Simulation summary

At the rev-vdW-DF2 level, adsorbed cyclo-C(CH₂CH₃)CH₂CH₂CH₂CH₂ on the (211) surface of rhodium shows a nearest surface Rh distance from adsorbate C of 2.10 angstrom, a nearest surface Rh distance from adsorbate H of 1.84 angstrom, a longest intra-adsorbate C-C bond length of 1.54 angstrom and an intramolecular C–H bond length of the adsorbed species of 1.23 angstrom.